Within r²SCAN+rVV10, Cl2I4Rb2Th [No. 12] is found to have an electron mass (along b) of 1.1 m_e, an electron mass (at 17° from [10−1]) of 2.0 m_e and an electron mass (at 21° from [101]) of 12 m_e.